Simulation summary

According to MACE-MPA-0 (machine-learned potential), trigonal TaMoAs2 (P-3m1, #164) has a B0 of 181 GPa.
At the PET-OMat-S (machine-learned potential) level, tetragonal Ru2PtNiAl4 (P4/mmm, #123) shows a B0 of 181 GPa.
At the r2SCAN meta-GGA level, monoclinic NaMg2AlSeS3 (Cm, #8) shows a B0 of 48 GPa.
At the DFT (PBEsol) level, monoclinic Ba2PtAs2 (C2/m, #12) shows a B0 of 52 GPa.
At the PET-OMat-S+D3(BJ) (machine-learned potential) level, BaZnO2 (P3121) shows a B0 of 87 GPa.
According to MACE-MPA-0+D3(BJ) (machine-learned potential), orthorhombic MgCd3Te2Se2 (Cmm2, #35) has a B0 of 42 GPa.
According to DFT (PBEsol), ZrNiSi (P4/nmm) has a B0 of 169 GPa.
At the PET-OMat-S (machine-learned potential) level, rhombohedral InGa4AsSb4 (R3m, #160) shows a B0 of 44 GPa.
According to MACE-MPA-0 (machine-learned potential), tetragonal Cs2CdGeS4 (I-4, #82) has a B0 of 23 GPa.
According to MACE-MPA-0 (machine-learned potential), tetragonal Nb4CrFeB4 (P4/m, #83) has a B0 of 289 GPa.
According to rVV10, trigonal InGaSTe (P-3m1, #164) has a B0 of 28 GPa.
According to PET-MAD-S 1.6 (machine-learned potential), rhombohedral CdHg3SeS3 (R3m, #160) has a B0 of 53 GPa.
At the DFT (PBEsol) level, Al5P2Sb3 (Imm2) shows a B0 of 64 GPa.
At the PET-MAD-S 1.6 (machine-learned potential) level, hexagonal MgCu6Zn6 (P6/mmm, #191) shows a B0 of 105 GPa.
At the MACE-MPA-0 (machine-learned potential) level, Lu2O2Se (P63/mmc) shows a B0 of 120 GPa.
At the MACE-MPA-0 (machine-learned potential) level, Ti8Al2CN3O2 (Cm) shows a B0 of 150 GPa.